{"compound": "Rb2SrXeO6", "space_group": "Fm-3m", "method": "DFT-r2SCAN", "mass density [g/cm³]": 5.04, "formation energy ΔE_cp relative to the most competing phases [meV/atom]": 203, "E_coh per atom [eV per atom]": 3.03}
{"compound": "ordered In0.75Ga0.25Te", "space_group": "I-42m", "method": "r2SCAN+rVV10", "mass density [g/cm³]": 6.16, "formation energy ΔE_cp relative to the most competing phases [meV/atom]": 76, "E_coh per atom [eV per atom]": 2.96}